Calculated properties

crystal & system & method & remark & result \\
\hline
gaseous Rh(Me-amd)(CO)2 & 10 Pa in 100 Pa of N2, Me-amd: N,N'-dimethylacetamidinate & unimolecular rate theory on r2SCAN-D4//PBE0-D3(BJ) & the same calculation in ωB97M-V missed its lab check on main-group rates & log10 of the upper limit to the total single-step unimolecular decomposition rate in s⁻¹ at 100 °C -15.8; log10 of the upper limit to the total single-step unimolecular decomposition rate in s⁻¹ at 200 °C -8.7; log10 of the upper limit to the total single-step unimolecular decomposition rate in s⁻¹ at 300 °C -4.0; log10 of the upper limit to the total single-step unimolecular decomposition rate in s⁻¹ at 400 °C -0.7; lower bound on the temperature at which the total one-step unimolecular decomposition rate reaches 0.01 s⁻¹ 360 °C \\
gaseous Al(EtCp)(CH3)2 & 10 Pa in a N2 background of 100 Pa & unimolecular rate theory on ωB97M(2)//PBE0-D3(BJ) & the same calculation in ωB97M-V missed its lab check on main-group rates & log10 of the upper limit to the total single-step unimolecular decomposition rate in s⁻¹ at 100 °C -11.6; log10 of the upper limit to the total single-step unimolecular decomposition rate in s⁻¹ at 200 °C -6.3; log10 of the upper limit to the total single-step unimolecular decomposition rate in s⁻¹ at 300 °C -2.9; log10 of the upper limit to the total single-step unimolecular decomposition rate in s⁻¹ at 400 °C -0.4; lower bound on the temperature at which the total one-step unimolecular decomposition rate reaches 0.01 s⁻¹ 330 °C \\
gaseous EtCpH & 10 Pa in 100 Pa of N2, EtCpH: 1-ethylcyclopentadiene & unimolecular rate theory on r2SCAN-D4//PBE0-D3(BJ) & the same calculation in ωB97M-V missed its lab check on main-group rates; faster routes may be missing & log10 of the upper limit to the total single-step unimolecular decomposition rate in s⁻¹ at 100 °C -15.9; log10 of the upper limit to the total single-step unimolecular decomposition rate in s⁻¹ at 200 °C -8.6; log10 of the upper limit to the total single-step unimolecular decomposition rate in s⁻¹ at 300 °C -3.8; log10 of the upper limit to the total single-step unimolecular decomposition rate in s⁻¹ at 400 °C -0.4; lower bound on the temperature at which the total one-step unimolecular decomposition rate reaches 0.01 s⁻¹ 350 °C \\
gaseous MoCl3 & 10 Pa in a N2 background of 100 Pa & unimolecular rate theory on ωB97M-V//PBE0-D3(BJ) & this method missed its lab check on main-group rates & log10 of the upper limit to the total single-step unimolecular decomposition rate in s⁻¹ at 100 °C -39.2; log10 of the upper limit to the total single-step unimolecular decomposition rate in s⁻¹ at 200 °C -28.2; log10 of the upper limit to the total single-step unimolecular decomposition rate in s⁻¹ at 300 °C -21.2; log10 of the upper limit to the total single-step unimolecular decomposition rate in s⁻¹ at 400 °C -16.3 \\